Computed values

TaTiW2Mo2 [I4/mmm]; LDA; formation energy per atom -0.15 eV atom⁻¹
ordered Rb0.5K0.5Co2Te2 [C2/m], spins ferromagnetic; LDA (remark: doubtful: it includes the strain energy of another functional's geometry); formation energy per atom -0.33 eV atom⁻¹
LaTiNi2Ge2 [P-3m1]; TM (remark: doubtful: it includes the strain energy of another functional's geometry); formation energy per atom -0.81 eV atom⁻¹
NiGeO3 [Cmcm]; r2SCAN; formation energy per atom -1.40 eV atom⁻¹
Ga2Al5P7 [R3m]; r2SCAN; formation energy per atom -0.68 eV atom⁻¹
NiAg2CuO4 [P2/m]; r2SCAN (remark: doubtful); formation energy per atom -0.68 eV atom⁻¹
Ga3B2As5 [Imm2]; PET-OMAD-S (machine-learned potential); formation energy per atom -0.08 eV atom⁻¹
Fe6CoRh [P-4m2]; optPBE-vdW (remark: doubtful: it includes the strain energy of another functional's geometry); formation energy per atom 0.04 eV atom⁻¹